Calculated properties

When cubic MnCo$_2$Sn (Fm$\bar{3}$m) (+3% uniaxial strain along [110]) is calculated with DFT (PBEsol), the calculated band gap is 0.00 eV. When tetragonal Pb$_4$CdS$_4$Te (I4/m) is calculated with MS1, the calculated band gap is 0.78 eV. We ran HSEsol on monoclinic ordered Ga$_{0.375}$Al$_{0.625}$P$_{0.125}$As$_{0.875}$ (Pm) (-1.6% uniaxial strain along [001]) and found that its calculated band gap is 1.74 eV. When triclinic C$_{46}$H$_{26}$Br$_6$N$_8$O$_{12}$ (P$\bar{1}$) (at 1.5 GPa) is calculated with HSE06+D3(BJ), the calculated band gap is 2.24 eV. We ran r2SCAN+rVV10 on Ti5Mo4Ir (P4/mmm) and found that its calculated band gap is 0.00 eV. We ran DFT (r2SCAN) on monoclinic Nb$_4$Co$_3$Ni$_3$Cu$_2$ (Pm) (+1.6% biaxial strain in the (001) plane, other dimensions held) and found that its calculated band gap is 0.00 eV. We ran DFT (r2SCAN) on YTaN2 (P3m1) (P3m1 order with 25% unlike pairs) and found that its calculated band gap is 0.00 eV. We ran DFT (PBEsol) on V5Pd2 (I4/mmm) (on the lattice of Ta5Pd2) and found that its calculated band gap is 0.00 eV. When tetragonal YPd$_2$Sn$_2$ (I4/mmm) is calculated with HSE12, the calculated band gap is 0.00 eV. When hexagonal CsAs$_4$N$_3$O$_6$ (P6/mmm) (+5.4% shear strain between [1-100] and [11-20]) is calculated with CAM-B3LYP, the calculated band gap is 6.79 eV. When tetragonal La$_2$AsPO$_8$ (I$\bar{4}$) is calculated with hybrid DFT (HSE06), the calculated band gap is 6.48 eV. When triclinic UNi$_2$P$_2$O$_{10}$ (P$\bar{1}$) is calculated with HISS, the calculated band gap is 4.87 eV.